Computed values

| formula | theory | remark | result |
|---|---|---|---|
| bilayer of NaW2O2Br6 | r2SCAN+rVV10 | - | work of separation 0.242 J/m²; shear stiffness 18.3 GPa/nm; gap between the layers' outermost nuclei 2.352 Å |
| Hf(0001) [P63/mmc]/Mg2Sn(111) [Fm-3m] interface | r2SCAN+rVV10 | this method failed a lab check: work of separation | work of separation 1.79 J/m² |
| Ce(111) in contact with Ti2N(110) | r2SCAN+rVV10 | - | work of separation 2.79 J/m²; work of adhesion (at most twice the metal's surface energy) 2.79 J/m²; contact angle 19 degrees; spacing 1.89 Å |
| Pb(111) in contact with Ti-terminated CaTiO3(010) | r2SCAN+rVV10 | this method failed a lab check: a work of adhesion's change between two substrates | work of separation 0.55 J/m²; work of adhesion (at most twice the metal's surface energy) 0.55 J/m²; contact angle 79 degrees |